RPBE predicts that the (11-21) surface of hexagonal Pd2Ge in P-62m has a DFT-RPBE NH₃ adsorption energy of -0.49 eV. DFT (r2SCAN) predicts that the (101̄1) facet of Hf₄N₃ in R3m, No. 160 has a r2SCAN-calculated hydrogen adsorption energy ΔE_H of -1.51 eV. r2SCAN+rVV10 gives MgSnF4 in C2 a net spin moment of 0.00 μB/atom. hybrid DFT (HSE06) gives ZnCoF6 in R-3 a ΔH_f of -2.00 eV/atom. hybrid DFT (HSE06) predicts that Cu₂CdGeSeS₃ in Cm, No. 8 has an atomic volume of 20.9 Å³ per atom. DFT (r2SCAN) gives cubic LaMn₇O₁₂ a modulus of rigidity (G) of 81 GPa and an E-modulus of 214 GPa. the study of doping limits (r2SCAN, against HSE06's band edges) predicts that BaDy2O4 in Pnma has an n-type Fermi-level limit below E_C of 0.09 eV and a VBM-referenced Fermi energy at the hole-doping limit of 0.66 eV. HSE06+D3 predicts that Cu₂ZnSiS₄ in Pmn2₁, No. 31 has a net spin moment of 0.00 μB/atom. DFT (r2SCAN) gives the (3-1-21) surface of MgAg6Zn6 in R-3 a specific surface energy of 0.97 J m⁻². DFT (r2SCAN) gives the (001) facet of Y₃BiS₆ in P2₁/m, No. 11 a valence band maximum below the vacuum level of 5.73 eV. DFT (r2SCAN) predicts that Mn₆Ga₂₉ in P1̄, No. 2 has a ΔH_f of -0.07 eV/atom. HSE06 with spin-orbit coupling where it matters, averaged at 300 K, over all directions gives Ga₂SiSe in I4̄2d, No. 122 a ⟨m_h*⟩ (HSE06) of 0.61 m₀. r2SCAN+U predicts that MgVSi2O6 in C2/c has a bulk elastic modulus of 124 GPa. DFT (r2SCAN) gives the (001) facet of Zr₆C₂O in Pnnm, No. 58 a work function φ of 2.95 eV. DFT (r2SCAN) predicts that the (10-11) surface of AgMo6Se8 in R-3 has a r2SCAN-calculated hydrogen adsorption energy ΔE_H of 0.14 eV, an OH adsorption energy (r2SCAN) of 0.02 eV and an atomic hydrogen adsorption energy minus OH adsorption energy from the r²SCAN meta-GGA of 0.12 eV. DFT (r2SCAN) gives LaNiAg in Pnma, No. 62 a density of 8.17 g/cm^3, an energy above the lowest-energy combination of other phases of 52 meV per atom, an E_coh of 4.06 eV/atom and a density of states at the Fermi level of 0.52 per eV per atom. r2SCAN+rVV10 predicts that Mg₃Zr₃N in Fd3̄m, No. 227 has a calculated E_gap of 0.00 eV. r2SCAN+rVV10 predicts that Mg3Te2Se in Cmc21 has a bulk elastic modulus of 42 GPa. RPBE gives the (311) facet of Fe₃Sn₄ in C2/m, No. 12 a work function φ of 4.10 eV. hybrid DFT (HSE06) predicts that Mg₂HgS₃ in Cmc2₁, No. 36 has a calculated E_gap of 2.98 eV. the study of adsorption in HSE06 (starting from r2SCAN's structures) predicts that the (001) surface of LiMgZr in P4/nmm has a HSE06-calculated hydrogen adsorption energy ΔE_H of -0.59 eV, a HSE06-calculated sulfur adsorption energy ΔE_S of -3.14 eV and a HSE06 adsorption energy difference ΔE_H* − ΔE_S* of 2.55 eV. the study of a defect in HSE06 (with r2SCAN's lattice and size correction) gives a gallium-on-calcium substitution in Ca₁₁Al₁₄O₃₂ in C2, No. 5 a HSE06 donor charge transition level below the conduction band minimum of 1.50 eV, an E_A − E_VBM of the defect (HSE06) of 3.44 eV and a min(E_T − E_V, E_C − E_T) for the deepest defect level in HSE06 of 1.50 eV. hybrid DFT (HSE06) predicts that SrAu₂(SO₄)₄ in Fddd, No. 70 has a calculated E_gap of 3.63 eV. DFT (r2SCAN) predicts that CaPdZn in Pnma, No. 62 has a modulus of rigidity (G) of 25 GPa and an E-modulus of 67 GPa. G0W0 from r2SCAN (with r2SCAN's spin-orbit coupling added) gives CsSb in P2₁2₁2₁, No. 19 a calculated smallest direct gap from G0W0 with spin-orbit coupling of 1.42 eV and a lowest direct bandgap relative to the fundamental bandgap (one-shot GW with spin-orbit interaction) of 0.00 eV. DFT (r2SCAN) gives the (101̄0) facet of Hf₆In₂N in P3̄m1, No. 164 (remark: on (10−10), with the saddle 0.17 eV below the gas) a DFT-r2SCAN reaction barrier for H₂ dissociation starting from the free molecule and clean surface of 0 eV. DFT (r2SCAN) gives the (010) facet of V₃C in Cmcm, No. 63 a specific surface energy of 2.60 J m⁻². r2SCAN+rVV10 gives LaSnBi in Cmcm, No. 63 a modulus of rigidity (G) of 35 GPa and an E-modulus of 87 GPa. DFT (r2SCAN) gives Sr₂SnSe₃F₂ in Pnma, No. 62 a bulk elastic modulus of 47 GPa. the study of doping limits (r2SCAN, against HSE06's band edges) gives RbGe₃As₃ in Pnma, No. 62 an n-type Fermi-level limit below E_C of 0.55 eV and a VBM-referenced Fermi energy at the hole-doping limit of 0.46 eV. r2SCAN+rVV10 gives the (101) facet of CuIn₃₁Sn₁₆Se₁₆ in P2, No. 3 a specific surface energy of 0.52 J m⁻². r2SCAN+U predicts that NaV₂O₄ in C2/c, No. 15 has an O vacancy formation energy E_vac at the surface of 4.57 eV.